First-principles data

At the r2SCAN+rVV10//rev-vdW-DF2 level, atomic hydrogen adsorbed on ruthenium (0001) with nitrogen preadsorbed at 5.9 atoms/nm² (1.02 nm² cell) (remark: the same calculation in rev-vdW-DF2 missed its lab check on clean surfaces) shows a formation energy relative to H2(g) of -0.54 eV and an E_ads − E_ads(clean surface), positive if weaker of 0.19 eV.

At the r2SCAN+rVV10//rev-vdW-DF2 level, NH adspecies on the Si-terminated (011) surface of IrSi (cell axes b < a < c) (remark: the same calculation in rev-vdW-DF2 missed its lab check) shows a reaction energy of formation from gaseous NH3 and gaseous H2 of 0.42 eV.